DFT results

formula & symmetry & case & method & result \\
\hline
KLiTlAs & R3m, rhombohedral & - & HSE & formation energy -0.47 eV per atom \\
CoNi$_2$Ga & P4/mmm, tetragonal & (001)-plane biaxial strain: -2% & HSE & calculated band gap 0.00 eV \\